Computed values

- Cs4 La4 S3 Se1 Te4 (R3m): r²SCAN theoretical band gap 2.0 eV
- lead cadmium tin telluride (PbCdSn$_2$Te$_4$) (Imma): HSE theoretical band gap 0.0 eV
- Hf-Zr-Ag compound HfZr$_2$Ag, (110)-oriented slab, about 9 Å thick, with titanium in place of the outermost zirconium: r²SCAN theoretical band gap 0.0 eV
- Co-Pd-Pt-Mn compound Co$_2$Pd$_2$PtMn$_4$ (C2/m): GGA-PBEsol theoretical band gap 0.0 eV
- lanthanum palladium copper oxide (La$_2$PdCuO$_6$), (11$\bar{2}$0)-oriented slab, ~8 Å thick: GGA-PBEsol theoretical band gap 0.0 eV
- Co-In compound CoIn (P6/mmm), (10$\bar{1}$0) surface plane, 10.4 Å thick film: HISS theoretical band gap 0.0 eV
- RuIr3 (P4/mmm): HSE theoretical band gap 0.0 eV
- Ti3Nb2C4 (C2/m), (001) surface, 19.6 Å film: HSE theoretical band gap 0.0 eV